First-principles data

We ran r2SCAN on a Ti atom occupying a Si lattice site adjacent to a N atom occupying a C lattice site in 4H-silicon carbide in P6_3mc (4H polytype, charge +1, on the C site with 4 Si at 1.88 to 1.90 Å and the Si site with 4 C at 1.88 to 1.89 Å, atom: C with 3 Si at 1.87 to 1.88 Å and 1 Ti at 1.98 Å, 2.0 Å from the defect) and found that its ground-state partial charge on carbon from Bader analysis is -2.47 e and its C Bader charge variation ΔQ with respect to the perfect lattice is 0.26 e. When C on O's site next to Zn on In's site in bixbyite In2O3 in Ia-3 (charge +3, on the In site with 6 O at 2.13 to 2.23 Å, atom: C with 2 O at 1.29 Å and 1 Zn at 1.91 Å, part of the defect) is calculated with r2SCAN, the ground-state partial charge on carbon from Bader analysis is 1.28 e. We ran r2SCAN on r2SCAN+rVV10 geometries on a C atom (in C3H9Si; bonded to 3 H and Si; C-Si 1.86 Å; one of 2 alike) of reacted SiHMe3 (split into C3H9Si (on Hf and O) and H (on Hf)) on bare (001) surface of monoclinic HfO2 (adsorbed at a surface density of 0.95 × 10¹⁴ per cm²) (remark: the surface is metastable, as it has a lower form; other products may be lower) and found that its Bader effective charge of carbon in the ground state is -0.69 e, its Bader charge of C with the core hole (hole charge included) is -1.40 e and its Bader electrons gained by the adsorbate upon core-hole creation (overestimates the charge transfer) is 0.11. We ran r2SCAN on r2SCAN+rVV10 geometries on a C atom (bonded to 3 H and C; C-C 1.53 Å) of intact adsorbed AlEt3 on hydroxylated monoclinic ZrO2(-111) surface (4.5 bridging OH/nm²) (adsorbed at a surface density of 0.75 × 10¹⁴ per cm²) (remark: a bond of the surface opens) and found that its Bader effective charge of carbon in the ground state is 0.04 e, its Bader charge of C with the core hole (hole charge included) is -1.11 e and its Bader electrons gained by the adsorbate upon core-hole creation (overestimates the charge transfer) is 0.11. We ran r2SCAN on r2SCAN+rVV10 geometries on a C atom (bonded to H, 2 C and Ru, and to Mo of the surface) of intact adsorbed RuCp2 on clean Mo(110) surface (adsorbed at a surface density of 0.89 × 10¹⁴ per cm²) (remark: partly dissociated, with a bond stretched by over 18%) and found that its Bader effective charge of carbon in the ground state is -0.32 e, its Bader charge of C with the core hole (hole charge included) is -1.10 e and its Bader electrons gained by the adsorbate upon core-hole creation (overestimates the charge transfer) is 0.89. We ran r2SCAN on r2SCAN+rVV10 geometries on a C atom (in C2H5Zn; bonded to 2 H, C and Zn) of the adsorbed product of the step C-H* + ZnEt2 → C-ZnEt* + C2H6 on diamond(111), with one H on each top C atom (adsorbed at a surface density of 1.14 × 10¹⁴ per cm²) (remark: the product may have lower forms) and found that its Bader effective charge of carbon in the ground state is -0.32 e, its Bader charge of C with the core hole (hole charge included) is -1.13 e and its Bader electrons gained by the adsorbate upon core-hole creation (overestimates the charge transfer) is 0.30. When a C atom (bonded to 3 H and C; 3.3 Å above the adsorbate-free surface's top heavy atom; one of 5 alike) of intact adsorbed SiH2(NHtBu)2 on bare β-Si3N4 (0001) surface (adsorbed at a surface density of 0.67 × 10¹⁴ per cm²) is calculated with r2SCAN on r2SCAN+rVV10 geometries (remark: the surface is metastable, as it has a lower form; partly dissociated, with a bond stretched by over 18%; at best metastable, as a reacted form is lower), the Bader effective charge of carbon in the ground state is -0.01 e, the Bader charge of C with the core hole (hole charge included) is -1.10 e, the Bader electrons gained by the adsorbate upon core-hole creation (overestimates the charge transfer) is 0.13 and the initial-state ΔBE(C 1s) range across like atoms (max − min) is 0.26 eV. We ran r2SCAN on r2SCAN+rVV10 geometries on a C atom (bonded to 2 C and F) of intact adsorbed hexafluorobutadiene on clean MgO(100) surface (adsorbed at a surface density of 0.71 × 10¹⁴ per cm²) (remark: at best metastable, as a reacted form is lower) and found that its Bader effective charge of carbon in the ground state is 0.79 e, its Bader charge of C with the core hole (hole charge included) is -0.57 e and its Bader electrons gained by the adsorbate upon core-hole creation (overestimates the charge transfer) is 0.15.